Relaxed structures from a DFT study of a Si vacancy near the interface of SiO2 on Si(001) under 1.5% biaxial tension

They can include metastable forms and reference structures, such as a clean host or a free molecule. Learned potentials proposed many of the starting structures, and made any amorphous part.

A periodic cell (H6O69Si132, charge -1, net moment 1 μB), relaxed in HSE06:
207
Lattice="11.0519 0 0 0 11.0519 0 0.5807 0.1501 29.684" pbc="T T T"
O 2.859 8.3 0.191
O 8.443 2.73 0.3
Si 1.703 7.197 0.643
Si 1.313 1.273 0.734
Si 4.463 4.181 0.664
Si 9.307 9.242 0.741
Si 3.98 9.436 0.658
Si 7.349 1.592 0.8
Si 7.596 7.492 0.796
Si 9.562 3.802 0.887
Si 2.88 5.496 1.879
Si 5.672 8.317 1.942
Si 8.443 5.584 1.988
Si 0.095 8.311 1.976
Si 2.849 11.044 1.995
Si 5.747 2.801 2.063
Si 8.422 10.995 2.084
Si 0.05 2.624 2.183
Si 4.284 1.38 3.318
Si 1.515 4.123 3.31
Si 4.302 6.856 3.271
Si 7.075 4.206 3.399
Si 9.863 6.869 3.369
Si 1.469 9.676 3.361
Si 6.954 9.692 3.391
Si 9.777 1.258 3.508
Si 2.896 8.249 4.628
Si 8.415 2.75 4.73
Si 2.897 2.753 4.669
Si 0.167 5.488 4.709
Si 5.639 5.524 4.714
Si 8.403 8.264 4.665
Si 5.617 11.067 4.733
Si 0.136 10.982 4.801
Si 4.265 4.124 6.047
Si 1.539 6.882 6.032
Si 7.035 6.896 6.043
Si 4.243 9.637 6.025
Si 1.525 1.368 6.05
Si 7.018 1.383 6.068
Si 9.825 4.107 6.052
Si 9.771 9.606 6.077
Si 5.641 2.749 7.401
Si 11.192 2.728 7.404
Si 2.894 5.505 7.401
Si 8.42 5.488 7.369
Si 11.178 8.23 7.385
Si 5.64 8.272 7.38
Si 2.882 11.02 7.382
Si 8.402 11.025 7.398
Si 4.269 1.343 8.721
Si 9.797 1.345 8.747
Si 1.518 4.106 8.743
Si 7.039 4.122 8.733
Si 9.805 6.843 8.724
Si 1.494 9.637 8.721
Si 7.014 9.643 8.737
Si 4.272 6.892 8.751
Si 8.402 8.223 10.037
Si 2.918 2.728 10.073
Si 8.402 2.725 10.084
Si 5.665 5.501 10.079
Si 11.176 5.467 10.079
Si 2.872 8.283 10.087
Si 5.624 11.021 10.077
Si 11.177 11.003 10.082
Si 1.543 1.336 11.401
Si 6.993 1.345 11.42
Si 4.303 4.108 11.427
Si 9.779 4.107 11.434
Si 1.515 6.847 11.405
Si 7.026 6.887 11.435
Si 9.771 9.588 11.378
Si 4.25 9.666 11.455
Si 11.203 2.704 12.701
Si 2.969 5.537 12.746
Si 11.126 8.183 12.721
Si 8.344 10.933 12.689
Si 5.669 2.741 12.819
Si 8.38 5.482 12.792
Si 5.609 8.243 12.771
Si 2.896 11.062 12.837
Si 9.797 1.231 13.907
Si 1.538 4.136 13.986
Si 1.499 9.52 14.012
Si 9.736 6.861 14.148
Si 6.965 9.616 14.126
Si 4.283 1.426 14.241
Si 7.064 4.103 14.204
Si 4.442 6.762 14.197
Si 8.552 2.621 15.306
Si 2.926 8.181 15.33
Si 11.084 10.839 15.251
Si 11.219 5.459 15.351
Si 3.12 3.163 15.463
Si 8.27 8.176 15.501
Si 5.673 11.055 15.543
O 4.124 4.409 15.709
Si 5.651 5.127 15.858
O 1.058 0.827 16.007
Si 10.29 3.661 16.525
Si 1.702 6.668 16.65
Si 4.115 9.666 16.693
Si 9.494 9.788 16.681
Si 7.453 1.127 16.757
O 2.422 2.746 16.912
Si 0.922 2.092 17.007
Si 6.907 6.975 17.077
O 6.016 4.112 17.171
O 8.498 10.991 17.183
H 3.202 10.552 17.471
H 9.858 4.056 17.881
O 1.001 7.361 17.961
O 7.151 1.97 18.136
O 10.085 9.114 18.054
Si 5.523 8.554 18.157
O 0.499 1.42 18.422
Si 6.674 3.491 18.474
O 9.704 6.57 18.834
Si 10.741 7.815 18.764
O 7.88 4.476 18.979
Si 8.139 6.098 18.996
O 6.159 9.867 18.963
O 4.873 7.623 19.361
O 5.609 3.357 19.686
Si 11.141 1.304 19.967
O 9.534 1.184 20.245
O 11.243 8.304 20.227
O 4.901 0.854 20.302
Si 5.81 10.57 20.38
O 0.644 2.648 20.648
O 7.821 6.521 20.557
O 0.726 10.969 20.55
Si 4.806 2.421 20.718
O 3.264 2.87 20.732
Si 4.677 7.87 20.945
O 7.208 11.026 21.041
O 1.759 5.026 21.129
O 4.998 9.442 21.248
Si 11.118 9.616 21.159
Si 8.758 0.246 21.326
O 3.156 7.416 21.288
Si 1.872 3.399 21.364
O 9.535 9.882 21.389
O 5.652 6.961 21.861
Si 2.426 6.188 22.044
Si 7.125 6.308 21.993
O 5.453 2.633 22.195
O 7.056 4.737 22.42
O 0.777 9.31 22.574
O 8.87 0.952 22.77
O 1.7 2.978 22.909
O 3.561 5.384 22.867
O 1.365 6.798 23.096
Si 6.298 3.546 23.221
O 7.888 7.096 23.19
H 2.122 3.475 23.612
Si 0.708 8.149 23.688
O 7.282 2.568 24.062
O 10.242 7.821 24.065
Si 8.212 1.247 24.199
O 5.334 4.243 24.327
Si 4.026 5.175 24.381
Si 8.781 7.358 24.506
O 7.352 10.987 24.685
O 1.465 8.644 25.015
O 2.787 4.37 25.07
O 4.292 6.609 25.061
O 9.447 1.566 25.203
O 8.898 5.956 25.331
O 8.172 8.558 25.432
O 5.641 8.907 25.467
H 2.941 10.641 25.528
Si 7.051 9.714 25.662
O 0.813 2.753 25.875
Si 4.735 7.729 26.143
Si 2.265 9.489 26.134
Si 10.362 2.28 26.323
Si 2.087 3.642 26.333
O 9.587 3.668 26.714
O 3.407 8.464 26.73
Si 9.159 5.242 26.76
O 3.222 2.712 27.009
O 5.448 4.19 27.131
O 1.219 10.059 27.246
O 7.012 10.368 27.152
O 1.648 4.81 27.344
O 5.58 6.886 27.26
O 10.592 1.135 27.468
O 5.433 1.473 27.493
O 10.365 6.072 27.486
O 7.769 5.361 27.576
Si 4.666 2.881 27.714
Si 6.181 5.48 27.819
Si 6.233 0.252 28.22
Si 11.275 10.901 28.218
Si 0.615 5.566 28.319
O 10.17 9.884 28.854
O 1.446 6.761 29.026
H 7.891 7.387 29.048
O 5.197 10.354 29.031
O 7.314 0.958 29.186
O 4.473 3.21 29.287
O 11.109 4.486 29.37
O 5.902 5.396 29.418
O 1.025 0.366 29.515
H 2.495 2.358 29.466

A periodic cell (H6O69Si132, charge -2), relaxed in HSE06:
207
Lattice="11.0519 0 0 0 11.0519 0 0.5807 0.1501 29.684" pbc="T T T"
O 2.859 8.297 0.187
O 8.442 2.727 0.297
Si 1.702 7.196 0.644
Si 1.311 1.273 0.733
Si 4.46 4.183 0.661
Si 9.306 9.242 0.739
Si 3.979 9.434 0.657
Si 7.347 1.59 0.8
Si 7.594 7.49 0.795
Si 9.558 3.8 0.891
Si 2.879 5.494 1.879
Si 5.67 8.314 1.942
Si 8.44 5.582 1.99
Si 0.093 8.309 1.975
Si 2.846 11.042 1.993
Si 5.744 2.8 2.06
Si 8.419 10.993 2.084
Si 0.048 2.622 2.183
Si 4.282 1.376 3.317
Si 1.514 4.12 3.312
Si 4.301 6.853 3.273
Si 7.072 4.202 3.399
Si 9.862 6.866 3.369
Si 1.468 9.672 3.361
Si 6.953 9.688 3.393
Si 9.775 1.254 3.509
Si 2.894 8.246 4.629
Si 2.896 2.748 4.671
Si 8.413 2.746 4.732
Si 0.166 5.484 4.711
Si 5.637 5.519 4.717
Si 8.402 8.26 4.667
Si 5.615 11.064 4.734
Si 0.135 10.978 4.803
Si 4.265 4.118 6.05
Si 1.539 6.878 6.035
Si 7.035 6.89 6.046
Si 4.243 9.632 6.027
Si 1.525 1.362 6.054
Si 7.016 1.378 6.071
Si 9.825 4.103 6.054
Si 9.771 9.601 6.08
Si 5.64 2.742 7.407
Si 11.192 2.723 7.407
Si 2.893 5.5 7.401
Si 8.421 5.482 7.373
Si 11.177 8.225 7.391
Si 5.639 8.266 7.383
Si 2.881 11.012 7.386
Si 8.4 11.02 7.402
Si 4.268 1.335 8.727
Si 1.519 4.102 8.746
Si 7.04 4.116 8.739
Si 9.805 6.837 8.732
Si 1.494 9.63 8.728
Si 7.013 9.637 8.742
Si 9.798 1.34 8.75
Si 4.272 6.882 8.753
Si 8.398 8.215 10.046
Si 2.918 2.724 10.076
Si 8.404 2.72 10.09
Si 5.667 5.494 10.086
Si 11.179 5.462 10.086
Si 2.871 8.267 10.091
Si 5.621 11.01 10.085
Si 11.178 10.999 10.088
Si 1.545 1.334 11.405
Si 6.994 1.338 11.423
Si 4.307 4.098 11.434
Si 9.782 4.102 11.441
Si 1.517 6.838 11.421
Si 7.026 6.876 11.449
Si 9.775 9.578 11.382
Si 4.25 9.646 11.46
Si 11.209 2.705 12.711
Si 11.125 8.18 12.733
Si 8.343 10.925 12.689
Si 5.676 2.731 12.828
Si 2.97 5.518 12.759
Si 8.397 5.485 12.804
Si 5.602 8.222 12.792
Si 2.885 11.037 12.828
Si 9.796 1.226 13.904
Si 1.525 4.143 14.011
Si 1.512 9.5 14.027
Si 6.969 9.605 14.128
Si 4.279 1.389 14.217
Si 7.081 4.1 14.207
Si 4.406 6.766 14.226
Si 9.771 6.835 14.173
Si 11.085 10.83 15.242
Si 8.582 2.634 15.312
Si 3.123 3.12 15.431
Si 11.336 5.551 15.419
Si 2.823 8.089 15.386
Si 8.291 8.173 15.492
Si 5.666 11.033 15.541
O 4.19 4.314 15.605
Si 5.646 5.132 15.84
O 1.048 0.831 15.992
Si 10.338 3.711 16.495
Si 7.452 1.133 16.737
Si 4.086 9.616 16.651
Si 9.496 9.791 16.683
O 2.462 2.7 16.895
Si 1.934 6.469 16.924
Si 0.936 2.104 16.986
Si 6.913 6.981 17.06
O 5.978 4.163 17.201
O 8.494 10.996 17.179
H 3.218 10.528 17.456
H 9.885 4.044 17.864
O 1.019 7.379 18.008
O 7.128 1.985 18.11
Si 5.512 8.55 18.132
O 10.075 9.124 18.065
O 0.508 1.43 18.407
Si 6.669 3.508 18.466
O 9.702 6.58 18.843
Si 10.754 7.82 18.76
O 6.134 9.879 18.942
O 7.886 4.479 18.971
Si 8.142 6.105 18.978
O 4.901 7.623 19.367
O 5.63 3.361 19.706
Si 11.139 1.318 19.943
O 9.531 1.205 20.228
O 4.884 0.862 20.308
O 11.204 8.317 20.251
Si 5.8 10.579 20.357
O 7.809 6.516 20.549
O 0.713 10.985 20.548
O 0.642 2.659 20.637
Si 4.806 2.43 20.716
O 3.267 2.891 20.735
Si 4.688 7.88 20.938
O 7.2 11.047 21.012
O 1.751 5.043 21.121
O 5.007 9.453 21.248
Si 11.099 9.637 21.158
Si 8.745 0.278 21.306
Si 1.866 3.415 21.348
O 3.164 7.435 21.287
O 9.523 9.919 21.416
O 5.652 6.973 21.878
Si 2.421 6.207 22.024
Si 7.122 6.312 21.983
O 5.443 2.636 22.206
O 7.049 4.745 22.43
O 0.764 9.34 22.58
O 8.834 1.003 22.747
O 1.687 2.999 22.898
O 3.547 5.399 22.862
O 1.359 6.818 23.079
Si 6.284 3.556 23.223
O 7.9 7.097 23.181
H 2.113 3.504 23.592
Si 0.708 8.167 23.677
O 7.26 2.584 24.088
O 10.248 7.833 24.08
Si 8.197 1.265 24.188
O 5.318 4.257 24.328
Si 4.012 5.19 24.371
Si 8.783 7.364 24.497
O 7.353 10.993 24.676
O 1.476 8.651 25.006
O 2.775 4.388 25.07
O 4.278 6.622 25.058
O 9.442 1.573 25.19
O 8.899 5.963 25.329
O 8.166 8.562 25.425
O 5.638 8.915 25.464
H 2.942 10.653 25.533
Si 7.05 9.722 25.652
O 0.81 2.754 25.87
Si 4.731 7.737 26.139
Si 2.265 9.496 26.13
Si 10.357 2.281 26.312
Si 2.083 3.646 26.326
O 9.584 3.671 26.706
O 3.408 8.476 26.733
Si 9.158 5.246 26.754
O 3.222 2.716 26.995
O 5.45 4.19 27.126
O 7.01 10.374 27.144
O 1.212 10.062 27.239
O 1.644 4.803 27.348
O 5.578 6.888 27.252
O 10.584 1.135 27.457
O 5.428 1.474 27.492
O 10.364 6.072 27.485
O 7.767 5.364 27.571
Si 4.663 2.884 27.708
Si 6.179 5.483 27.814
Si 6.231 0.253 28.217
Si 11.269 10.904 28.212
Si 0.612 5.565 28.321
O 10.166 9.886 28.85
O 1.444 6.759 29.024
H 7.891 7.386 29.047
O 5.198 10.35 29.028
O 7.313 0.959 29.181
O 4.467 3.215 29.279
O 11.102 4.486 29.37
O 5.898 5.398 29.412
O 1.021 0.373 29.505
H 2.495 2.357 29.465

A periodic cell (H6O69Si132, charge +1, net moment 1 μB), relaxed in HSE06:
207
Lattice="11.0519 0 0 0 11.0519 0 0.5807 0.1501 29.684" pbc="T T T"
O 2.848 8.314 0.184
O 8.433 2.744 0.293
Si 1.692 7.211 0.624
Si 3.971 9.449 0.64
Si 1.303 1.284 0.719
Si 4.458 4.187 0.654
Si 9.296 9.25 0.729
Si 7.343 1.602 0.785
Si 7.583 7.502 0.781
Si 9.552 3.815 0.874
Si 2.87 5.509 1.857
Si 5.661 8.331 1.925
Si 8.431 5.598 1.973
Si 0.085 8.324 1.96
Si 2.843 11.061 1.978
Si 5.742 2.812 2.053
Si 8.415 11.007 2.07
Si 0.042 2.639 2.168
Si 4.287 6.872 3.248
Si 4.274 1.396 3.302
Si 1.504 4.141 3.29
Si 1.458 9.694 3.34
Si 7.064 4.222 3.384
Si 9.85 6.885 3.351
Si 6.942 9.707 3.372
Si 9.765 1.274 3.49
Si 2.886 2.773 4.647
Si 2.884 8.267 4.604
Si 8.39 8.282 4.643
Si 5.606 0.032 4.714
Si 8.404 2.767 4.712
Si 0.155 5.504 4.689
Si 5.623 5.543 4.69
Si 0.126 11 4.78
Si 1.511 1.39 6.025
Si 7.006 1.401 6.048
Si 4.251 4.147 6.024
Si 9.813 4.126 6.03
Si 1.526 6.902 6.008
Si 7.017 6.915 6.016
Si 4.229 9.656 6
Si 9.758 9.626 6.053
Si 8.401 5.507 7.336
Si 11.178 2.746 7.38
Si 5.629 2.773 7.374
Si 2.878 5.527 7.379
Si 5.626 8.294 7.353
Si 11.165 8.252 7.358
Si 2.868 11.043 7.353
Si 8.391 11.045 7.376
Si 4.252 1.371 8.688
Si 9.785 1.368 8.725
Si 1.499 4.126 8.719
Si 7.03 4.141 8.708
Si 4.258 6.919 8.725
Si 9.777 6.869 8.686
Si 1.475 9.667 8.689
Si 6.996 9.667 8.712
Si 2.899 2.744 10.047
Si 5.654 5.525 10.045
Si 11.133 5.485 10.035
Si 8.389 8.25 10.011
Si 5.615 11.061 10.043
Si 8.39 2.744 10.065
Si 2.858 8.321 10.052
Si 11.163 11.026 10.061
Si 1.461 6.893 11.326
Si 1.527 1.354 11.387
Si 6.984 1.367 11.404
Si 4.301 4.121 11.382
Si 9.764 4.123 11.418
Si 7.024 6.901 11.403
Si 9.744 9.625 11.357
Si 4.226 9.724 11.416
Si 2.887 5.535 12.624
Si 11.186 2.716 12.691
Si 11.101 8.212 12.685
Si 5.641 8.325 12.698
Si 8.329 10.962 12.692
Si 5.653 2.761 12.797
Si 8.357 5.489 12.782
Si 2.901 11.114 12.841
Si 9.771 1.272 13.919
Si 4.23 6.945 13.939
Si 1.548 4.153 13.952
Si 1.434 9.589 13.971
Si 9.7 6.906 14.111
Si 6.948 9.649 14.14
Si 7.043 4.1 14.198
Si 4.287 1.489 14.26
Si 11.135 5.401 15.277
Si 2.928 8.31 15.314
Si 11.059 10.89 15.266
Si 8.523 2.631 15.351
Si 3.149 3.268 15.468
Si 8.229 8.165 15.506
Si 5.66 11.097 15.562
O 4.132 4.579 15.754
O 1.065 0.857 16.014
Si 5.739 4.961 16.036
Si 1.408 6.928 16.398
Si 10.273 3.654 16.568
Si 4.114 9.729 16.741
Si 9.483 9.774 16.676
Si 7.45 1.109 16.814
O 2.418 2.834 16.893
Si 0.944 2.116 17.028
Si 6.862 6.954 17.099
O 6.009 3.893 17.239
O 8.486 10.958 17.183
H 3.154 10.579 17.497
H 9.894 4.126 17.91
O 0.959 7.33 17.878
O 10.098 9.094 18.03
O 7.213 1.88 18.241
Si 5.476 8.542 18.196
O 0.535 1.445 18.436
Si 6.715 3.384 18.59
O 9.674 6.563 18.802
Si 10.714 7.801 18.772
O 7.899 4.437 18.967
Si 8.124 6.059 19.02
O 6.142 9.84 18.971
O 4.815 7.601 19.362
O 5.655 3.305 19.783
Si 11.167 1.279 19.987
O 9.559 1.144 20.239
O 11.276 8.274 20.197
O 4.911 0.816 20.342
Si 5.82 10.533 20.416
O 0.758 10.927 20.519
O 7.806 6.488 20.554
O 0.658 2.614 20.683
O 3.27 2.843 20.732
Si 4.802 2.373 20.796
Si 4.649 7.832 20.968
O 7.237 10.971 21.029
O 1.758 4.992 21.155
Si 11.152 9.585 21.16
Si 8.784 0.21 21.334
O 3.133 7.384 21.303
O 5.003 9.398 21.258
Si 1.887 3.368 21.403
O 9.568 9.846 21.372
O 5.64 6.909 21.838
Si 7.112 6.266 22.009
Si 2.422 6.15 22.083
O 5.427 2.587 22.27
O 7.047 4.691 22.399
O 0.815 9.261 22.558
O 8.882 0.925 22.765
O 1.744 2.929 22.938
O 3.577 5.355 22.879
O 1.362 6.761 23.128
O 7.871 7.07 23.183
Si 6.304 3.522 23.258
H 2.147 3.427 23.654
Si 0.703 8.122 23.703
O 10.22 7.815 24.021
O 7.311 2.553 24.069
Si 8.232 1.224 24.206
O 5.361 4.252 24.352
Si 4.037 5.165 24.403
Si 8.772 7.342 24.502
O 7.365 10.969 24.675
O 1.433 8.631 25.032
O 2.8 4.353 25.077
O 4.288 6.612 25.056
O 9.472 1.545 25.196
O 8.897 5.939 25.315
O 8.165 8.541 25.424
O 5.638 8.906 25.461
H 2.918 10.631 25.502
Si 7.051 9.704 25.661
O 0.814 2.757 25.877
Si 4.73 7.733 26.143
Si 2.254 9.487 26.135
Si 10.366 2.276 26.324
Si 2.087 3.638 26.345
O 9.575 3.658 26.706
O 3.4 8.466 26.724
Si 9.152 5.233 26.751
O 3.215 2.704 27.023
O 5.434 4.196 27.132
O 7.015 10.366 27.146
O 1.653 4.816 27.345
O 5.575 6.891 27.258
O 1.219 10.064 27.253
O 10.593 1.142 27.478
O 5.439 1.479 27.481
O 10.36 6.069 27.468
O 7.763 5.362 27.566
Si 4.664 2.88 27.714
Si 6.176 5.483 27.814
Si 6.233 0.256 28.207
Si 11.27 10.903 28.219
Si 0.609 5.576 28.306
O 10.159 9.886 28.846
O 1.431 6.779 29.012
H 7.879 7.394 29.035
O 5.191 10.362 29.018
O 7.31 0.96 29.181
O 4.476 3.201 29.291
H 2.475 2.367 29.444
O 11.104 4.503 29.367
O 5.9 5.401 29.416
O 1.011 0.36 29.529
